formula, symmetry, system, functional, remark, result
tetragonal Ti4IrAu, P4/mmm, -, optB88-vdW, "doubtful: the average over energy may be far from the value at the Fermi level itself, and can even change the other way", mean density of states in a window of roughly ±0.2 eV centred on E_F 0.519 states/eV per atom
trigonal SrMgAu2In2, P-3m1, -, DFT (r2SCAN), -, mean density of states in a window of roughly ±0.2 eV centred on E_F 0.354 states/eV per atom
MnGa, P213, -, optB86b-vdW, -, mean density of states in a window of roughly ±0.2 eV centred on E_F 0.898 states/eV per atom; spin polarisation near the Fermi level -31.36 %; largest on-site spin moment 2.794 Bohr magnetons
hexagonal Fe3Zn, P-6m2, -, HSE12, -, mean density of states in a window of roughly ±0.2 eV centred on E_F 0.475 states/eV per atom; average Fermi velocity 4.189 10⁵ m/s
rhombohedral TiCl3, R-3, at 3 GPa, PBEsol+SOC, -, mean density of states in a window of roughly ±0.2 eV centred on E_F 0.622 states/eV per atom; largest on-site spin moment 0.816 Bohr magnetons; largest orbital moment magnitude on any atom 0.017 Bohr magnetons
hexagonal Zr2S, P63/mmc, -, GFN1-xTB (tight binding), -, mean density of states in a window of roughly ±0.2 eV centred on E_F 3.947 states/eV per atom
hexagonal CaAg2Ga3, P6/mmm, on the lattice of CaCu2Ga3, WC, -, mean density of states in a window of roughly ±0.2 eV centred on E_F 0.235 states/eV per atom
trigonal ZrPt2Se4Te2, P3m1, -, TM, -, mean density of states in a window of roughly ±0.2 eV centred on E_F 0.229 states/eV per atom
InBiO2, P63/mmc, -, rev-vdW-DF2, -, mean density of states in a window of roughly ±0.2 eV centred on E_F 0.145 states/eV per atom
delta1-MoN, -, +2.4% shear strain between [11-20] and [0001], DFT (PBEsol), -, mean density of states in a window of roughly ±0.2 eV centred on E_F 0.537 states/eV per atom; average Fermi velocity 6.259 10⁵ m/s; ΔE vs. the undeformed cell 2.070 meV atom⁻¹; shear component of the stress tensor 2.970 GPa
MnCo3Ga4, P4/mmm, +1% uniaxial strain along [001], DFT (r2SCAN), -, mean density of states in a window of roughly ±0.2 eV centred on E_F 0.480 states/eV per atom; spin polarisation near the Fermi level 8.61 %; largest on-site spin moment 3.268 Bohr magnetons; ΔE vs. the undeformed cell 7.592 meV atom⁻¹; uniaxial stress σ (positive in tension) -2.311 GPa
hexagonal ScTe, P-6m2, -, MS-B86bl, -, mean density of states in a window of roughly ±0.2 eV centred on E_F 1.239 states/eV per atom; average Fermi velocity 2.819 10⁵ m/s